DFT results

When BIBO (BiB$_3$O$_6$) is calculated with DFT (r2SCAN), the formation enthalpy is -2.3 eV atom⁻¹.

We ran HSE06+D3 on TeSe2 [R-3m] and found that its formation enthalpy is 0.1 eV atom⁻¹.

When NaIrB [P4/nmm, tetragonal] is calculated with DFT (r2SCAN), the formation enthalpy is -0.3 eV atom⁻¹.

When Sn$_3$GeS$_4$ [R3, rhombohedral] is calculated with r²SCANh, the formation enthalpy is -0.4 eV atom⁻¹.

We ran hybrid DFT (HSE06) on CaLa2Al2O7 [I4/mmm] and found that its formation enthalpy is -3.3 eV atom⁻¹.

We ran DFT (r2SCAN) on Zr$_2$Al$_5$Si [C2/m, monoclinic] and found that its formation enthalpy is -0.5 eV atom⁻¹.

We ran DFT (r2SCAN) on KSbTe$_2$ [Fd-3m, cubic] and found that its formation enthalpy is -0.6 eV atom⁻¹.

We ran r²SCAN+rVV10 on Cs$_5$Na$_4$Bi [P4/m, tetragonal] and found that its formation enthalpy is -0.1 eV atom⁻¹.